Simulation summary

formula	symmetry	system	functional	remark	result
VCr2SeSTe4	-	sheet	DFT (PBEsol)	doubtful	electronic DOS in a window of about ±0.4 eV centered on the Fermi energy 0.692 states/eV per atom; spin polarisation of the electronic states near the Fermi level 12.71 %; maximum local spin moment 1.603 μ_B
Al2CS(11-20) surface	P3m1	6.9 Å slab	HSE06@PBE	-	calculated electronic band gap 2.4 eV